Formula & Space group & System & Method & Theoretical band gap E$_g$ [eV] \\
\hline
C$_5$N$_4$ & R3c, No. 161 & pressure: 2 GPa & rev-vdW-DF2 & 5.3 \\
Cd$_3$CaO$_4$ & Cmmm, No. 65 & biaxial ε$_∥$ = +1%, (001) plane & vdW-DF-cx & 0.1 \\
Y$_6$ScInN$_8$ & P2/m, No. 10 & - & LDA & 0.4 \\
LiZnInSe3 & Cm & - & HSE06 & 2.3 \\
GaAl$_4$NAs$_4$ & Imm2, No. 44 & - & mBEEF & 0.3 \\
Ga$_6$P$_2$AsSb$_3$ & P3m1, No. 156 & with the lattice vectors of Al$_6$P$_2$AsSb$_3$ & PBEsol & 0.0 \\
Pt$_5$Al$_3$ & Cmmm, No. 65 & - & HSE06 & 0.0 \\
Ti4FeNi3 & P4/mmm & - & r2SCAN & 0.0 \\
NaAlSSe & R3m, No. 160 & - & HSE06 & 2.6 \\
Sc2ZrPd & P4/mmm & +1% biaxial strain in the (001) plane, other dimensions held & TASK & 0.0 \\
AgIn2F7 & R-3m & -2.25% uniaxial strain along [0001] & Hartree-Fock & 12.1 \\
CsTaAs$_2$O$_8$ & C2/m, No. 12 & - & LC-ωPBE & 10.8 \\